NaLiI2 [Pmc21] was studied in r2SCAN+rVV10, where its crystal density equals 3.16 g/cm^3, its energy relative to competing phases equals 60 meV atom⁻¹ and its cohesive energy (E_coh) equals 2.77 eV atom⁻¹. Within r2SCAN, of the electrons alone, at long wavelengths, Rb2PtP2 [Cmcm] is found to have a birefringence of 1.017 and a RI of 2.647.